First-principles data

## MgPdAuZn [F-43m]
PET-OMat-S (machine-learned potential) results
G_Hill: 18.56 GPa
isotropic Young's modulus in the Voigt–Reuss–Hill (VRH) scheme: 52.60 GPa
C11: 107.2 GPa
C12: 104.3 GPa
C44: 55.06 GPa
isotropic Poisson ratio (VRH): 0.417

## Ti7Fe5Co [Cm]
EAM (force field) results
G_Hill: 57.40 GPa
isotropic Young's modulus in the Voigt–Reuss–Hill (VRH) scheme: 152.3 GPa
maximum zone-centre vibrational frequency of the computational cell: 385.1 cm^-1
enthalpy of mixing ΔH_mix from the R-3m end members Ti7Co6 and Ti7Fe6: -1.650 meV atom⁻¹
isotropic Poisson ratio (VRH): 0.327
longitudinal sound velocity vl (polycrystalline): 6.109 km/s

## Al2Ga6P5Sb3 [R3m]
PET-OMAD-S (machine-learned potential) results
G_Hill: 33.51 GPa
isotropic Young's modulus in the Voigt–Reuss–Hill (VRH) scheme: 85.74 GPa
C11: 110.5 GPa
C12: 42.15 GPa
C13: 36.44 GPa
C33: 132.9 GPa

## I2Se2Zr [C2/m]
PET-MAD-S 1.6+D3(BJ) (machine-learned potential) results
G_Hill: 12.03 GPa
isotropic Young's modulus in the Voigt–Reuss–Hill (VRH) scheme: 29.89 GPa
isotropic Poisson ratio (VRH): 0.242

## Ge4MoRu [P21/m]
PET-OMAD-S (machine-learned potential) results
G_Hill: 69.05 GPa
isotropic Young's modulus in the Voigt–Reuss–Hill (VRH) scheme: 180.9 GPa
isotropic Poisson ratio (VRH): 0.310
longitudinal sound velocity vl (polycrystalline): 5.334 km/s
speed of sound (shear waves, polycrystal): 2.801 km/s
ΘD (elastic): 375.4 K

## Ca2SF2 [I4/mmm]
PET-MAD-S 1.6 (machine-learned potential) results
G_Hill: 21.12 GPa
isotropic Young's modulus in the Voigt–Reuss–Hill (VRH) scheme: 57.31 GPa
isotropic Poisson ratio (VRH): 0.357

## BaO6Sc2Sr2 [I4/mmm]
SevenNet-l3i5 (machine-learned potential) results
G_Hill: 43.22 GPa
isotropic Young's modulus in the Voigt–Reuss–Hill (VRH) scheme: 112.8 GPa
C11: 131.4 GPa
C12: 94.75 GPa
C13: 59.74 GPa
C33: 174.7 GPa

## Al2CaPt3 [P6/mmm]
vdW-DF2 results
G_Hill: 51.78 GPa
isotropic Young's modulus in the Voigt–Reuss–Hill (VRH) scheme: 134.2 GPa
C11: 170.3 GPa
C12: 59.11 GPa
C13: 82.50 GPa
C33: 208.7 GPa

## AsKLi2 [R-3m]
PET-OMat-S (machine-learned potential) results
G_Hill: 15.51 GPa
isotropic Young's modulus in the Voigt–Reuss–Hill (VRH) scheme: 37.04 GPa
C11: 70.20 GPa
C12: 10.55 GPa
C13: 1.40 GPa
C33: 31.20 GPa

## rhombohedral barium metatitanate [R3m]
DFT-HSE06 results
remark: doubtful: two programs disagree under PBEsol
G_Hill: 47.25 GPa
isotropic Young's modulus in the Voigt–Reuss–Hill (VRH) scheme: 123.8 GPa
isotropic Poisson ratio (VRH): 0.310
longitudinal sound velocity vl (polycrystalline): 5.352 km/s
speed of sound (shear waves, polycrystal): 2.809 km/s
ΘD (elastic): 398.5 K
experimental value: BaTiO3 (P4mm): Young's modulus = 110 GPa, longitudinal speed of sound = 5.47 km/s (ceramic, poled, along poling axis), transverse speed of sound = 3160 m/s (298 K, poled ceramic, constant D); BaTiO3 (tetragonal, P4mm): shear modulus = 67 GPa (293 K, polycrystal average from single-crystal data), Poisson's ratio = 0.332 (polycrystal, 293 K)

## Pb2Se3Sr [Immm]
PET-MAD-S 1.6 (machine-learned potential) results
G_Hill: 26.73 GPa
isotropic Young's modulus in the Voigt–Reuss–Hill (VRH) scheme: 67.76 GPa
maximum zone-centre vibrational frequency of the computational cell: 154.1 cm^-1
isotropic Poisson ratio (VRH): 0.268
longitudinal sound velocity vl (polycrystalline): 3.513 km/s
speed of sound (shear waves, polycrystal): 1.979 km/s

## GePt8Si3Zn4 [Cm]
MACE-MPA-0 (machine-learned potential) results
G_Hill: 40.75 GPa
isotropic Young's modulus in the Voigt–Reuss–Hill (VRH) scheme: 108.6 GPa
maximum zone-centre vibrational frequency of the computational cell: 346.5 cm^-1
enthalpy of mixing ΔH_mix from the P21/m end members Pt2ZnSi and Pt2ZnGe: 1.822 meV atom⁻¹
isotropic Poisson ratio (VRH): 0.333
longitudinal sound velocity vl (polycrystalline): 3.574 km/s

## Zr2TiPd3GeSi2 [Imm2]
SevenNet-l3i5 (machine-learned potential) results
G_Hill: 33.05 GPa
isotropic Young's modulus in the Voigt–Reuss–Hill (VRH) scheme: 91.64 GPa
maximum zone-centre vibrational frequency of the computational cell: 294.8 cm^-1
enthalpy of mixing ΔH_mix from the Imm2 end members Ti3Pd3GeSi2 and Zr3Pd3GeSi2: 8.758 meV atom⁻¹
isotropic Poisson ratio (VRH): 0.386
longitudinal sound velocity vl (polycrystalline): 5.149 km/s

## Ga5InSSe5 [Cm]
PET-MAD-S 1.6+D3(BJ) (machine-learned potential) results
G_Hill: 19.70 GPa
isotropic Young's modulus in the Voigt–Reuss–Hill (VRH) scheme: 49.36 GPa
isotropic Poisson ratio (VRH): 0.253

## Se3Tl2Zr [P21/m]
PET-OMAD-S (machine-learned potential) results
G_Hill: 16.29 GPa
isotropic Young's modulus in the Voigt–Reuss–Hill (VRH) scheme: 41.43 GPa
isotropic Poisson ratio (VRH): 0.271
longitudinal sound velocity vl (polycrystalline): 2.626 km/s
speed of sound (shear waves, polycrystal): 1.471 km/s
ΘD (elastic): 162.3 K

## Cd2HfO6Sn [P21/c]
SevenNet-0 (machine-learned potential) results
G_Hill: 69.88 GPa
isotropic Young's modulus in the Voigt–Reuss–Hill (VRH) scheme: 183.6 GPa
maximum zone-centre vibrational frequency of the computational cell: 696.0 cm^-1
enthalpy of mixing ΔH_mix from the Pnma end members CdSnO3 and CdHfO3: -4.233 meV atom⁻¹
isotropic Poisson ratio (VRH): 0.314
longitudinal sound velocity vl (polycrystalline): 5.642 km/s

## CaO8SrY4 [F-43m]
DFT-HSE06 results
G_Hill: 47.20 GPa
isotropic Young's modulus in the Voigt–Reuss–Hill (VRH) scheme: 125.0 GPa
enthalpy of mixing ΔH_mix from the Fd-3m end members SrY2O4 and CaY2O4: 2.281 meV atom⁻¹
isotropic Poisson ratio (VRH): 0.324
longitudinal sound velocity vl (polycrystalline): 6.364 km/s
speed of sound (shear waves, polycrystal): 3.246 km/s

## CdKLiO2 [C2/m]
DFT-PBEsol results
G_Hill: 19.98 GPa
isotropic Young's modulus in the Voigt–Reuss–Hill (VRH) scheme: 53.29 GPa
maximum zone-centre vibrational frequency of the computational cell: 508.3 cm^-1
isotropic Poisson ratio (VRH): 0.334
longitudinal sound velocity vl (polycrystalline): 4.375 km/s
speed of sound (shear waves, polycrystal): 2.185 km/s

## CaGa3Zn [I4mm]
PET-MAD-S 1.6 (machine-learned potential) results
G_Hill: 34.98 GPa
isotropic Young's modulus in the Voigt–Reuss–Hill (VRH) scheme: 87.34 GPa
C11: 100.8 GPa
C12: 27.95 GPa
C13: 37.42 GPa
C33: 116.9 GPa

## FeNi6Pt5 [Immm]
EAM (force field) results
G_Hill: 52.52 GPa
isotropic Young's modulus in the Voigt–Reuss–Hill (VRH) scheme: 145.1 GPa
isotropic Poisson ratio (VRH): 0.381
longitudinal sound velocity vl (polycrystalline): 4.178 km/s
speed of sound (shear waves, polycrystal): 1.831 km/s
ΘD (elastic): 267.2 K

## Au2Nb [I4/mmm]
PET-OMat-S (machine-learned potential) results
G_Hill: 47.42 GPa
isotropic Young's modulus in the Voigt–Reuss–Hill (VRH) scheme: 128.7 GPa
C11: 212.8 GPa
C12: 101.5 GPa
C13: 131.3 GPa
C33: 191.3 GPa

## Co2Ni5Pd2 [C2/m]
EAM (force field) results
G_Hill: 58.84 GPa
isotropic Young's modulus in the Voigt–Reuss–Hill (VRH) scheme: 157.3 GPa
isotropic Poisson ratio (VRH): 0.336
longitudinal sound velocity vl (polycrystalline): 4.980 km/s
speed of sound (shear waves, polycrystal): 2.472 km/s
ΘD (elastic): 361.2 K

## CrRu10V [P1]
MACE-MPA-0 (machine-learned potential) results
G_Hill: 157.4 GPa
isotropic Young's modulus in the Voigt–Reuss–Hill (VRH) scheme: 403.8 GPa
maximum zone-centre vibrational frequency of the computational cell: 227.8 cm^-1
enthalpy of mixing ΔH_mix from the Cm end members CrRu5 and VRu5: -5.102 meV atom⁻¹
isotropic Poisson ratio (VRH): 0.283
longitudinal sound velocity vl (polycrystalline): 6.813 km/s

## BiCuZn [F-43m]
PET-MAD-S 1.6 (machine-learned potential) results
G_Hill: 23.33 GPa
isotropic Young's modulus in the Voigt–Reuss–Hill (VRH) scheme: 63.44 GPa
C11: 104.5 GPa
C12: 60.91 GPa
C44: 24.41 GPa
isotropic Poisson ratio (VRH): 0.360